DFT results

1. Ta5Ru6Sb in Immm: r2SCAN meta-GGA E_form -0.36 eV/atom
2. Ca4N2HBr in R-3m: r2SCAN meta-GGA second-order elastic constant C11 136 GPa, second-order elastic constant C12 36.9 GPa, second-order elastic constant C13 23.8 GPa, second-order elastic constant C33 90.0 GPa, second-order elastic constant C44 32.3 GPa, second-order elastic constant C14 1.4 GPa
3. La3Pd2Au3 in Cmcm: r2SCAN meta-GGA 450 nm reflectance 43 %, 550 nm reflectance 46 %, 633 nm reflectance 53 %, 650 nm reflectance 53 %
4. BaPd3Au9 in C2/m: r2SCAN meta-GGA Ba 5p electron count per atom (filled states) 6.0, centroid of the occupied Ba 5p PDOS (E_F = 0) -13.10 eV, Pd 4d electron count per atom (filled states) 9.4, centroid of the occupied Pd 4d PDOS (E_F = 0) -2.33 eV, Au 5d electron count per atom (filled states) 9.8, centroid of the occupied Au 5d PDOS (E_F = 0) -3.97 eV
5. TlPbRuCl6 in P-31c: r²SCAN+rVV10 E_hull 90 meV atom⁻¹, crystal binding energy relative to isolated atoms 3.29 eV/atom, crystallographic density D_x 4.58 g/cm^3, E_form (SOC) -1.004 eV/atom
6. Sb2SeBr in R-3m: r²SCAN+rVV10 d_NN(Sb–Se) 2.79 Å, d_NN(Sb–Sb) 2.85 Å, d_NN(Sb–Br) 3.01 Å
7. Ni2IrTe6 in P-31m: r²SCAN+rVV10 interband ε_2 at 0.5 eV 42, interband ε_2 at 0.75 eV 33, interband ε_2 at 1 eV 29, interband ε_2 at 1.25 eV 29, interband ε_2 at 1.5 eV 26, interband ε_2 at 2 eV 20
8. Y6AuSe3S2 in C2/m: r2SCAN meta-GGA σ_abs/V for a small spherical nanoparticle in water at λ = 400–700 nm 34 μm²/μm³, σ_abs/V for a small spherical nanoparticle in water at λ = 700–1350 nm 7.4 μm²/μm³
9. ScRuSb in Pnma: r2SCAN meta-GGA average Bader charge of Sc 1.55 e, average Bader charge of Ru -1.02 e, average Bader charge of Sb -0.53 e
10. TiNiPdZn in I-4m2: r2SCAN meta-GGA σ_abs/V for a small spherical nanoparticle in water at λ = 400–700 nm 11 μm²/μm³, σ_abs/V for a small spherical nanoparticle in water at λ = 700–1350 nm 3.9 μm²/μm³
11. CaPd4In2Al in R-3m: r2SCAN meta-GGA CIE L* 81, a* (CIELAB colour) -1, b* 23, C* 23
12. GdWO4I in C2/m: r²SCAN shifted to the HSE06 gap static refractive index n(0) 2.07, high-frequency relative permittivity 4.28, optical constant n at 589 nm 2.15, optical birefringence (λ → ∞) 0.178, birefringence at a wavelength of 589 nm 0.222, lowest photon energy with direct absorption coefficient α_dir ≥ 1 μm⁻¹ 2.56 eV
13. VSe2 in Cmce: HSE06 hybrid DFT computed E_g (direct) 0.91 eV
14. Ba3AsBr2 in Immm: r²SCAN+rVV10 unscreened Drude ħω_p 3.09 eV, smallest principal Drude plasma energy ħω_p 2.95 eV, energy of the lowest-lying plasmon 1.38 eV, energy width of the transparent range above the plasmon 0.54 eV, solar absorptivity of the opaque material 68 %, visible light transmission (VLT) through a 10 nm film 76 %
15. NbFe4B2 in Cmmm: r2SCAN meta-GGA μ_Nb -0.11 μB, μ_B -0.07 μB
16. BaOs2O6 in P-31m: r2SCAN meta-GGA magnetic moment per atom 0.00 μ_B/atom